DFT results

Compound  Functional  Remark  Distance to the nearest Cu atom (at the easiest hop's saddle) [Å]  Height above the clean surface's outermost atom (at the easiest hop's saddle) [Å]  Bader charge (at the easiest hop's saddle) [e]  Magnitude of its Hirshfeld spin moment (at the easiest hop's saddle) [μB]
single W adatom on the Cu(100) surface alloy with 25 at.% Sn in the outermost layer  r2SCAN+rVV10  the added element's arrangement is assumed  2.39  1.50  0.21  3.63